DFT results

Compound & Space group & System & Functional & Surface formation energy [J/m2] & lab value \\
\hline
(100) TiZn$_3$Zr$_2$ surface & P4/mmm & a half-occupied layer of Zn termination above Zr$_2$Ti & r2SCAN & 2.0 & - \\
CaZnGe & P63/mmc & (10-10) surface, ending in half a plane of Ca over ZnGe & r2SCAN & 1.3 & - \\
(0001) 4H-Ge surface & - & Ge termination above Ge, pattern: 1 of 2 that end so & r2SCAN & 1.4 & Ge (Fd-3m): surface energy 1.06 J/m² ({111} implied) \\
(010) CdMg$_2$Te$_3$ surface & Cc & MgCdTe$_2$ termination above Mg$_2$Te$_2$ & r2SCAN+rVV10 & 0.4 & - \\
(001) Ca$_5$Ga$_3$ surface & I4/mcm & a half-occupied layer of Ga termination above 2 Ca & r2SCAN & 0.7 & - \\
Nb3Cr3C & Fd-3m & (100) surface, ending in half a plane of Cr2C2 over 2 Cr & r2SCAN & 3.4 & - \\
NiHg4 & Im-3m & (211) surface, ending in half a plane of Hg over NiHg2 & r2SCAN & 0.8 & - \\
(10-10) corundum-type Mg$_4$O$_9$Ta$_2$ surface & - & Mg$_2$O$_2$ termination above O & r2SCAN & 1.4 & - \\